Simulation summary

Crystal; Space group; Case; Theory; Remark; Result; experiment
rock-salt SiC; Fm-3m; -; DFT-PBEsol; -; "density of states at the Fermi level 0.156 states/eV per atom; mean Fermi velocity 4.632 10⁵ m/s; energy relative to the R3m structure 661.2 meV/atom"; -
Ti2AlN MAX phase; -; -; PBEsol+SOC; -; density of states at the Fermi level 0.501 states/eV per atom; -
AgInS2; P3m1; -; PBE+D3(BJ); -; "density of states at the Fermi level 0.206 states/eV per atom; mean Fermi velocity 2.140 10⁵ m/s"; -
TaWC2; R-3m; -; DFT-PBEsol; -; "density of states at the Fermi level 0.368 states/eV per atom; mean Fermi velocity 7.833 10⁵ m/s"; -
Ta2MoZn; Fm-3m; -; DFT-r2SCAN; doubtful; density of states at the Fermi level 0.115 states/eV per atom; -
MnS; P6_3/mmc; at 6 GPa; r2SCAN+rVV10; -; "density of states at the Fermi level 0.018 states/eV per atom; largest spin moment on one atom 3.960 μB"; MnS (α, Fm-3m) at ambient pressure: ordered moment = 5 μB (for Mn, 4.2 K)
AuSbS2; C2/m; at 2 GPa; PBE+D3(BJ); -; density of states at the Fermi level 0.242 states/eV per atom; -
ordered Sn0.5Ge0.5; F-43m; -; DFT (LDA); -; "density of states at the Fermi level 0.038 states/eV per atom; shear modulus (Hill average) 32.67 GPa; Young's modulus (Hill average) 82.09 GPa; elastic constant C11 87.16 GPa; elastic constant C12 40.59 GPa; elastic constant C44 41.00 GPa"; -
hexagonal close-packed Sn; -; -; WC; -; "density of states at the Fermi level 0.508 states/eV per atom; mean Fermi velocity 12.58 10⁵ m/s"; -
TiCoCu2; P4mm; at 6 GPa; DFT-r2SCAN; -; density of states at the Fermi level 0.431 states/eV per atom; -
L11 NiCu; -; at 6 GPa; rev-vdW-DF2; -; "density of states at the Fermi level 0.736 states/eV per atom; mean Fermi velocity 4.058 10⁵ m/s"; -
SbGa2AlP4; P-4m2; -; BLYP; -; density of states at the Fermi level 0.140 states/eV per atom; -
WC-type VN; P-6m2; at 9 GPa; BLYP; -; "density of states at the Fermi level 0.161 states/eV per atom; enthalpy relative to the rocksalt structure -169.2 meV/atom"; -
ZrC; P6_3/mmc; at 5 GPa; DFT-r2SCAN; -; "density of states at the Fermi level 0.147 states/eV per atom; mean Fermi velocity 6.895 10⁵ m/s"; -
fluorite-type NiSi2; -; +3% biaxial strain in the (111) plane, other dimensions held; DFT-PBE; -; "density of states at the Fermi level 0.325 states/eV per atom; mean Fermi velocity 6.862 10⁵ m/s; energy relative to the unstrained cell 22.76 meV/atom; mean in-plane stress, positive in tension 8.487 GPa"; -
TiTa; Cmmm; -; r2SCAN+SOC; -; "density of states at the Fermi level 1.667 states/eV per atom; mean Fermi velocity 3.501 10⁵ m/s"; -
TiN; -; at 9 GPa; WC; -; "density of states at the Fermi level 0.396 states/eV per atom; mean Fermi velocity 7.498 10⁵ m/s"; -
YGa2; P6/mmm; -; revTPSS; -; "density of states at the Fermi level 0.410 states/eV per atom; mean Fermi velocity 6.546 10⁵ m/s"; -
CuBiH4; Cmmm; at 4 GPa; optB88-vdW; -; density of states at the Fermi level 0.196 states/eV per atom; -
CaGa2; R-3m; -; DFT-PBE; -; density of states at the Fermi level 0.616 states/eV per atom; -
RuSi2; Fm-3m; on the lattice of CoSi2; DFT-r2SCAN; -; density of states at the Fermi level 0.628 states/eV per atom; -
Zr3N; R-3c; -; LDA (VWN); -; density of states at the Fermi level 0.836 states/eV per atom; -
NbZrCN; P4/mmm; -; DFT-PBEsol; -; "density of states at the Fermi level 0.350 states/eV per atom; mean Fermi velocity 7.913 10⁵ m/s"; -
ordered TiSe0.5Te1.5; P3m1; -; r2SCAN+rVV10; -; density of states at the Fermi level 0.160 states/eV per atom; -
SnCuO2; -; two-dimensional crystal; DFT-PBEsol; -; density of states at the Fermi level 0.223 states/eV per atom; -
layered LiTiO2; R-3m; -1.6% uniaxial strain along [1-100]; DFT-PBEsol; -; "density of states at the Fermi level 0.360 states/eV per atom; mean Fermi velocity 4.670 10⁵ m/s; energy relative to the unstrained cell 2.270 meV/atom; uniaxial stress, positive in tension -4.891 GPa"; -
MoReSe4; P-6m2; -; DFT (LDA); -; "density of states at the Fermi level 0.555 states/eV per atom; largest spin moment on one atom 0.000 μB"; -
CuAsH4; Cmmm; at 4 GPa; DFT-r2SCAN; -; density of states at the Fermi level 0.162 states/eV per atom; -
Mo2IrCu; Pmm2; at 4 GPa; DFT-PBEsol; -; "density of states at the Fermi level 0.683 states/eV per atom; mean Fermi velocity 4.025 10⁵ m/s"; -
NaScBi2As2; Pmm2; -; AM05; doubtful; density of states at the Fermi level 0.410 states/eV per atom; -
Sr2ZrNbO6; P4/mmm; -; optB86b-vdW+U; -; density of states at the Fermi level 0.258 states/eV per atom; -
MoPb2; I4/mmm; -; DFT-PBEsol; -; "density of states at the Fermi level 0.636 states/eV per atom; mean Fermi velocity 4.080 10⁵ m/s"; -